Formula	Symmetry	Method	⟨q$_{Bader}$⟩(Ca) [e]	⟨q$_{Bader}$⟩(C) [e]	⟨q$_{Bader}$⟩(O) [e]
CaCO3	Pnma	r²SCAN	1.67	2.38	-1.35